First-principles data

Within DFT (PBEsol), Hf3Ru3GeSi2 (P-62m, hexagonal) is found to have a volume of 15.6 Å³/atom.